DFT results

formula	symmetry	expt.	method	result
BiSc2RuO8	Cmmm	-	HSE06	calculated minimum direct energy gap 1.56 eV
Sr3MgPtO6	R-3c	-	GW (G0W0@r²SCAN)	calculated minimum direct energy gap 5.09 eV; quasi-particle pole strength at the valence band top 0.78; CBM quasiparticle weight Z 0.79; calculated fundamental gap including spin–orbit effects 5.01 eV; calculated minimum direct band gap with spin-orbit coupling 5.02 eV
MnF5	Pbcm	-	r²SCAN+U+rVV10	calculated minimum direct energy gap 0.57 eV
CsK2In3Cl6	C2/m	-	HSE06	calculated minimum direct energy gap 3.63 eV; calculated fundamental gap including spin–orbit effects 3.29 eV
monoclinic calcium pyroniobate	-	Ca2Nb2O7 (phase not stated): band gap = 4.3 eV (powder)	GW (G0W0@r²SCAN)	calculated minimum direct energy gap 5.10 eV; quasi-particle pole strength at the valence band top 0.75; CBM quasiparticle weight Z 0.79; calculated fundamental gap including spin–orbit effects 5.10 eV; calculated minimum direct band gap with spin-orbit coupling 5.10 eV
EuOF	R-3m	-	HSE06	calculated minimum direct energy gap 3.52 eV
calcium metastannate	Imma	CaSnO3 (perovskite, Pnma): optical gap = 4.44 eV	HSE06	calculated minimum direct energy gap 4.08 eV; calculated fundamental gap including spin–orbit effects 3.97 eV; calculated minimum direct band gap with spin-orbit coupling 4.08 eV
ZnIn2Te3S	P1	-	HSE06	calculated minimum direct energy gap 1.70 eV; calculated fundamental gap including spin–orbit effects 1.48 eV; calculated minimum direct band gap with spin-orbit coupling 1.48 eV